formula & system & functional & remark & germanium-73 quadrupole coupling constant (QCC) [MHz] \\
\hline
α-quartz germanium dioxide & F$_\text{O}$–F$_\text{O}$ pair, charge +1, spin 1/2, about C1 symmetry, nucleus: Ge with 4 O at 1.73 to 1.74 Å, 3.39 Å from the atom with the most spin & r2SCAN on HSE06 geometries & this charge is never the stable one; the sign means little, as η is near 1 & 15.5 \\